Simulation summary

- Li7SbO6 (R3), neutral Li interstitial, 28-atom cell, from the pure elements: GGA-PBEsol formation energy -0.20 eV